First-principles data

compound  symmetry  case  method  589 nm reflectivity [%]  index of refraction n for 589 nm light  optical constant k at λ = 589 nm  index of refraction n for 193 nm light  optical constant k at λ = 193 nm
tetragonal Ag4Mg5Tl  #123  (001)-plane biaxial strain: +3%  r2SCAN  82.76  1.108  4.612  0.540  1.368